DFT results

formula  space group  system  method  remark  result
4H-SiC  P63mc  Ag on Si's site, 4H polytype, charge -2, spin 1/2, on the hexagonal site of Si, about C1 symmetry, nucleus: C with 4 Si at 1.87 to 1.90 Å, 6.35 Å from the atom with the most spin  PBEsol on HSE06 geometries  -  isotropic ¹³C hyperfine coupling a 10.4 MHz; axial ¹³C hyperfine coupling b (A∥ = a + 2b) 5.79 MHz; net spin on the atom (in its Voronoi cell) 0.050 electrons
metal-ferroelectric-metal stack of (001)-oriented P4mm BaTiO3 and Cr(001) electrodes at zero bias  -  16 cation planes thick, ending in TiO2 below and BaO above, bcc Cr strained to fit the film, abrupt single-domain model, polarized away from the top interface, reached by spontaneous reversal from the opposite polarity, planes counted from the interface that the polarization points away from  r2SCAN+rVV10  not checked against measurements  mean cation Bader charge in cation plane 13 1.56 e; mean cation Bader charge in cation plane 14 2.28 e; mean cation Bader charge in cation plane 15 1.57 e; mean cation Bader charge in cation plane 16 1.85 e
TiSi2  Cmcm  free-standing (010) slab, 4.96 nm thick,, 36-atomic-layer slab, Si-terminated on both sides, unrelaxed spacing of 1.99 Å to the subsurface Ti layer, T = 300 K, transport along [100], projected onto atomic spheres  DFT-r2SCAN  -  share of the ballistic conductance (layer 1 from the top, Si) 5.3 %; share of the ballistic conductance (layer 2 from the top, Ti) 7.4 %; share of the ballistic conductance (layer 3 from the top, Si) 0.7 %; share of the ballistic conductance (layer 4 from the top, Si) 0.5 %; share of the ballistic conductance (layer 5 from the top, Ti) 5.6 %; share of the ballistic conductance (layer 6 from the top, Si) 1.1 %
mono-I-terminated Ge(100)-(2×1) (one I bonded to each dimer atom)  -  etch step (*Ge)2(*GeI)GeI + I(g) → (*Ge)2GeI2 + *GeI• (I• breaking the Ge-Ge dimer bond), periodic surface cell, 1.28 nm² in area  rev-vdW-DF2//r2SCAN+rVV10  r2SCAN+rVV10 missed its lab check on barriers; a barrierless path may exist; its electronic state is in doubt; semilocal DFT tends to lower or remove radicals' barriers; without the halogen atom's spin-orbit coupling  transition-state energy (relative to the separated reactants) -0.26 eV
corundum (Al2O3)  -  fluorine–zinc defect pair (FO–ZnAl), charge +1, spin 1/2, about C1 symmetry, nucleus: Al with 6 O at 1.83 to 1.99 Å, 1.91 Å from the atom with the most spin  PBEsol on HSE06 geometries  the isotropic part lacks core polarization  isotropic ²⁷Al hyperfine coupling a -14.5 MHz; axial ²⁷Al hyperfine coupling b (A∥ = a + 2b) 0.52 MHz
m-HfO2  -  fluorine–lanthanum defect pair (FO–LaHf), charge +1, spin 1/2, on the O site with 3 Hf at a mean 2.08 Å, about C1 symmetry, nucleus: Hf with 7 O at 2.02 to 2.46 Å, 2.04 Å from the atom with the most spin  PBEsol on HSE06 geometries  the isotropic part lacks core polarization  isotropic ¹⁷⁷Hf hyperfine coupling a -14.9 MHz; axial ¹⁷⁷Hf hyperfine coupling b (A∥ = a + 2b) -0.72 MHz
reaction Zr(CH3O)(MeCp)2(CH3)* → Zr(MeCp)2(CH3)* + CH3O* on Al-terminated D023-ZrAl3(110)  -  -  rev-vdW-DF2  the barrier may be too low, as DFT didn't follow the whole path  Zr-O distance in the transition state (breaking bond) 3.30 Å; magnitude of the transition state's imaginary frequency (rigid slab) 48 cm-1; net Bader charge on the adsorbate in the transition state -1.07 e; zero-point correction to the forward barrier -0.03 eV
H2 dissociation (H2* → 2 H*) on Ru(0001) with 2.9 preadsorbed CH2CHCH2 per nm²  -  slab area 1.02 × 10⁻¹⁴ cm² per cell  harmonic transition-state theory on RPBE//rev-vdW-DF2  -  log10 of the backward rate constant in s⁻¹ (300 °C, per site at unit coverages) 8.3; log10 of the reaction probability per collision from the gas (300 °C, if the layer doesn't block it) -1.0